{"formula": "F-decorated O vacancy near the interface of amorphous Al2O3 on amorphous SiO2", "case": "at a depth of 0.5 Å in amorphous Al2O3 from interface 2", "xc": "HSE06", "remark": "one site in one model; a metastable level; this method missed its lab check", "transition level above valence band of amorphous Al2O3 (+1/0) [eV]": 5.25, "transition level above valence band of amorphous Al2O3 (0/-1) [eV]": 4.03}